Calculated properties

We ran RPA@r²SCAN on Pt2B (space group Pnnm) and found that its E_form is -0.22 eV atom⁻¹.

Experimentally, SnS (Pnma) has a formation enthalpy of -100 kJ/mol (298 K). When SnS (space group P3m1) is calculated with rev-vdW-DF2 (remark: doubtful: it relaxed to a cell whose proportions differ from the given one's by over 8%), the E_form is -0.49 eV atom⁻¹.